When a B atom (in B2H6; bonded to 4 H) of reacted B2H6 (rearranged) on surface-hydroxylated m-HfO$_{2}$(001) (7.6 OH_br/nm²) (0.95 nm⁻² coverage) is calculated with r2SCAN ΔSCF on r2SCAN+rVV10 geometries (remark: not checked against measurements; other products may be lower), the core-level B 1s binding-energy shift (relative to B bonded to 4 H and B in gaseous B2H6) is -3.20 eV, the initial-state part of the B 1s shift (relative to B bonded to 4 H and B in gaseous B2H6) is -1.21 eV and the final-state (screening) part of the B 1s shift (relative to B bonded to 4 H and B in gaseous B2H6) is -1.99 eV. We ran r2SCAN ΔSCF on boron-site iron (Fe$_\text{B}$) in c-BN (charge +1, atom: B with 4 N at 1.54 to 1.57 Å, 2.6 Å from the defect) (remark: such values missed their lab check, which had only other elements) and found that its core-level B 1s binding-energy shift (relative to the perfect crystal) is 0.65 eV, its initial-state part of the B 1s shift (relative to the perfect crystal) is 0.73 eV and its final-state (screening) part of the B 1s shift (relative to the perfect crystal) is -0.08 eV.